Au4C6Se5S (P1) / DFT-PBEsol (remark: doubtful: the gap is so narrow that the bands may be crossed or inverted) / theoretical band gap E_g: 0.0 eV